First-principles data

Task: estimate the HSE06 hybrid DFT result for Zn₂NiSc₃ in P2/m.
Answer: density of states N(E) averaged over approximately EF ± 0.4 eV 0.537 states/eV per atom